Calculated properties

- LaMo2Si2C [P4/mmm]: r2SCAN meta-GGA density of states N(E) averaged over approximately EF ± 0.2 eV 0.447 states/eV per atom
- Ag3Cu3Sn2 [R3m], at 6 GPa: DFT (PBEsol) density of states N(E) averaged over approximately EF ± 0.2 eV 0.212 states/eV per atom
- V5InC2 [Immm]: DFT (PBEsol) density of states N(E) averaged over approximately EF ± 0.2 eV 0.628 states/eV per atom, GH 105.0 GPa, isotropic Young's modulus in the Voigt–Reuss–Hill (VRH) scheme 271.3 GPa, Poisson's ratio (Voigt–Reuss–Hill average) 0.292, longitudinal sound velocity vl (polycrystalline) 7.177 km s⁻¹, shear sound speed (polycrystalline) 3.891 km s⁻¹
- Hf2Cu6C [Fm-3m]: WC density of states N(E) averaged over approximately EF ± 0.2 eV 0.816 states/eV per atom
- Mg2Gd3Cd [Cmmm]: BEEF-vdW density of states N(E) averaged over approximately EF ± 0.2 eV 1.213 states/eV per atom, electron spin polarization in an energy window around EF -12.61 %, maximum site-projected spin moment 6.933 Bohr magnetons
- FeCu3Ni3 [I4mm]: DFT (PBEsol) density of states N(E) averaged over approximately EF ± 0.2 eV 1.087 states/eV per atom, electron spin polarization in an energy window around EF -39.65 %, maximum site-projected spin moment 2.477 Bohr magnetons
- Ti3Ga [I4/mmm], +2% biaxial strain in the (001) plane: r2SCAN meta-GGA density of states N(E) averaged over approximately EF ± 0.2 eV 0.866 states/eV per atom, average band velocity magnitude at EF 2.539 10⁵ m/s, strain energy 7.500 meV per atom, avg. in-plane stress (+ = tension) 3.985 GPa
- rock salt NbC [Fm-3m], +3.38% shear strain between [110] and [001]: DFT (PBEsol) (remark: doubtful: the differences between the cells may be largely numerical noise or rounding) density of states N(E) averaged over approximately EF ± 0.2 eV 0.360 states/eV per atom, average band velocity magnitude at EF 8.081 10⁵ m/s
- Hf3AuN [Pm-3m], +1% biaxial strain in the (110) plane: r2SCAN meta-GGA density of states N(E) averaged over approximately EF ± 0.2 eV 0.502 states/eV per atom, strain energy 3.030 meV per atom, avg. in-plane stress (+ = tension) 2.959 GPa
- Nb8Ti [I4/mmm]: r2SCAN meta-GGA density of states N(E) averaged over approximately EF ± 0.2 eV 1.488 states/eV per atom
- ThCuPO [P4/nmm], -1% biaxial strain in the (110) plane: GAM density of states N(E) averaged over approximately EF ± 0.2 eV 0.064 states/eV per atom, strain energy 2.796 meV per atom, avg. in-plane stress (+ = tension) -2.430 GPa
- WRe2S2Se4 [P3m1]: r2SCAN+D3(BJ) density of states N(E) averaged over approximately EF ± 0.2 eV 0.602 states/eV per atom
- Mg4Rh2PtAu [R-3m], +0.5% biaxial strain in the (0001) plane: DFT (PBEsol) density of states N(E) averaged over approximately EF ± 0.2 eV 0.182 states/eV per atom, strain energy 0.613 meV per atom, avg. in-plane stress (+ = tension) 1.346 GPa
- TiPdNi4 [F-43m]: DFT-LDA density of states N(E) averaged over approximately EF ± 0.2 eV 1.080 states/eV per atom
- Rh7Ag [Fm-3m], -2.4% biaxial strain in the (001) plane: HSE06 hybrid DFT density of states N(E) averaged over approximately EF ± 0.2 eV 0.861 states/eV per atom, strain energy 18.98 meV per atom, avg. in-plane stress (+ = tension) -9.728 GPa
- V4Zr [I4/m]: LAK density of states N(E) averaged over approximately EF ± 0.2 eV 1.452 states/eV per atom
- MgHfPtZn [P42/mmc], +2.4% biaxial strain in the (001) plane: DFT (PBEsol) density of states N(E) averaged over approximately EF ± 0.2 eV 0.439 states/eV per atom, strain energy 5.956 meV per atom, avg. in-plane stress (+ = tension) 1.999 GPa
- Ir5Ni [Pm], at 4 GPa: vdW-DF-cx density of states N(E) averaged over approximately EF ± 0.2 eV 1.298 states/eV per atom
- InAl2C [P63/mmc]: PBEsol+D3(BJ) density of states N(E) averaged over approximately EF ± 0.2 eV 0.134 states/eV per atom
- Ir3GaGe2 [P6/mmm]: HSE03 density of states N(E) averaged over approximately EF ± 0.2 eV 0.312 states/eV per atom
- V3S2Se4 [P3m1]: LDA (VWN) density of states N(E) averaged over approximately EF ± 0.2 eV 0.770 states/eV per atom, electron spin polarization in an energy window around EF -14.79 %, maximum site-projected spin moment 0.546 Bohr magnetons
- ordered Ga2BiSe0.5S0.5 [I-4m2]: OFR2 density of states N(E) averaged over approximately EF ± 0.2 eV 0.315 states/eV per atom
- Au7Zn2 [P-31m]: HSE06 hybrid DFT density of states N(E) averaged over approximately EF ± 0.2 eV 0.232 states/eV per atom
- Nb2Mo3 [C2/m]: SCAN density of states N(E) averaged over approximately EF ± 0.2 eV 0.550 states/eV per atom